Calculated properties

[r2SCAN+rVV10 with HSE06 band edges] orthorhombic SrBi2Ta2O9 (100) covered by antifluorite Na2O (110), coincidence cell 2: valence band offset (Na2O relative to SrBi2Ta2O9) = 0.655 eV, conduction band offset (Na2O relative to SrBi2Ta2O9) = 0.512 eV